formula	symmetry	system	functional	remark	result	measured
rock salt sodium fluoride	-	-	HLE17	-	theoretical band gap 8.5 eV	band gap = 11.0 eV
ZnPt2Sc	#123	-	r²SCAN+SOC	-	E_form -1.0 eV per atom	-
NiRhZn4	#139	-	r2SCAN	-	basal-plane resistivity due to electron-phonon scattering at room temperature 6.911 μΩ cm; c-axis resistivity due to electron-phonon scattering at room temperature 14.42 μΩ cm; electron-phonon coupling parameter 0.295; conduction-electron mean free path at room temperature 14.09 nm	-
CsRbLi2S2	P4mm	-	LDA	-	electron effective mass 0.60 mₑ	-
CaPb3Te2Br4	Pm	-	TASK	-	hole eff. mass (directional harmonic avg.) 1.566 mₑ	-
CsLuS2	P63/mmc	-	MS-B86bl	-	mean atomic volume 28 Å³ per atom	-
SnGaAuPd2	#156	-	PBEsol	without LO-TO splitting	maximum zone-center phonon frequency (no LO-TO splitting) 217 1/cm	-
tetragonal SRO	#140	(110)-plane biaxial strain: -0.5%	TASK	-	net magnetization 0.4 μB/atom	unstrained SrRuO3 (orthorhombic): saturation moment per atom = 0.28 μB (low temperature)